First-principles data

crystal	case	functional	remark	result
clean Cu(111)	one impact of a neutral 5 eV Cl atom, incidence along the surface normal, lateral distance 0.71 Å to one Cu at the top and 1.90 Å to another Cu at the top, slab temperature 0 K, at peak projectile force	r²SCAN molecular dynamics	the total energy wasn't well conserved; one trajectory, not a mean	projectile's kinetic energy 2.31 eV
fluorinated monoclinic HfO2(-111) with 18.3 × 10¹⁴ F atoms/cm²	one impact of a neutral 25 eV Ne atom, 0° incidence (along the normal), aimed 0.1 Å from the top Hf atom, passing an F 1.8 Å above the top at 0.54 Å and an Hf at the top at 0.10 Å, slab temperature 0 K, depths from the uppermost host atom, positive into the slab	r²SCAN molecular dynamics	one trajectory, not a mean	projectile kinetic energy at 0.8 fs 24.99 eV; projectile kinetic energy at 5 fs 24.77 eV; projectile kinetic energy at 9.3 fs 21.21 eV; projectile kinetic energy at 13.5 fs 8.51 eV; projectile kinetic energy at 16 fs 5.82 eV; projectile kinetic energy at 24.8 fs 6.04 eV